## W2IrAg in Pmm2
DFT-PBE results
mean density of states in a window of roughly ±0.2 eV centred on E_F: 0.681 states/eV per atom
mean Fermi speed: 3.876 10⁵ m/s
G_Hill: 117.8 GPa
aggregate Young's modulus Y (VRH): 307.9 GPa
Drude plasma energy ħω_p averaged over directions: 4.636 eV
⟨ρλ⟩ (orientational average): 10.34 10⁻¹⁶ Ω m²